First-principles data

Hf3ZrSe4H8 (R3m)
functional: WC
energy of mixing ΔE_mix (reference states: HfSeH2 and ZrSeH2, both in space group R3m): -0.289 meV atom⁻¹

ordered Hf0.5Zr0.5SeH2 (Pm, No. 6)
functional: r²SCAN
energy of mixing ΔE_mix (reference states: HfSeH2 and ZrSeH2, both in space group R3m): -0.515 meV atom⁻¹